Simulation summary

compound; system; functional; remark; maximum ALD window temperature in a 50–400 °C scan [°C]
AB-type Ir-on-Ir(211) thermal ALD (A = Ir(acac)3, B = NH3); doses: 10 Pa for 2 s then 100 Pa for 10 s, with 5 s purges, acac: acetylacetonate; a mean-field microkinetic model on rev-vdW-DF2 (worse than guessing on published processes); "this model missed its lab check; every site acts as a step edge in the model; the model has no sink for the precursor's carbon, so any that stays limits growth; no sign that the precursor is stable; the precursor may go on decomposing, so the real window may end far lower; the film may be impure"; 400
AB-type thermal ALD process for Ru on Ru(10-11) (A = Ru(DMPD)2, B = NH3); doses: 10 Pa for 2 s then 100 Pa for 10 s, with 5 s purges, dmpd: 2,4-dimethylpentadienyl; a mean-field microkinetic model on r2SCAN+rVV10//rev-vdW-DF2 (worse than guessing on published processes); "this model missed its lab check; the model has no sink for the precursor's carbon, so any that stays limits growth; no sign that the precursor is stable"; 400